FePdMn2N (P4/mmm) | PBEsol+SOC | computed band gap Eg: 0.00 eV
Zn2Al2S2Se3 (P-3m1, trigonal) | rev-vdW-DF2 | CBM effective mass: 0.28 m₀
TaRuFe2 (P4/mmm, tetragonal) | PBEsol+DMFT | largest persistent d-electron local moment in the paramagnet: 0.994 μ_B | largest instantaneous d-shell magnetic moment: 1.997 μ_B | quasiparticle mass renormalisation: 2.251
LiGeBiS3 (P3m1, trigonal) | HSE06 | computed band gap Eg: 1.58 eV